First-principles data

Formula, Space group, Functional, Remark, Volume per atom [Å3/atom]
BaGeN₂, No. 122, MACE-MPA-0 (machine-learned potential), -, 16
CaAl₄ intermetallic, No. 139, MACE-MPA-0 (machine-learned potential), -, 21
K₅AuO₂Te, No. 123, PBEsol, -, 29
Ta2Ru3Al, P4/mmm, PBEsol, -, 15
Rb2BaCd2Se4, C2/m, PET-MAD-S 1.6 (machine-learned potential), -, 34
MoRu₃Ge₄ (molybdenum ruthenium germanide), No. 146, r2SCAN, -, 15
Mg2Cd3S4Te, R3m, PBEsol, -, 26
CrMn₂Ni intermetallic, No. 123, PBEsol, doubtful, 11
Mg2WTeO8, P2, r2SCAN, -, 11
Ta₂RuCoNi₄ intermetallic, No. 65, r2SCAN, -, 12
BaSrAl₄S₈ (barium strontium aluminum sulfide), No. 21, r2SCAN, -, 25
CoPdP (cobalt palladium phosphide), No. 129, MACE-MPA-0 (machine-learned potential), -, 13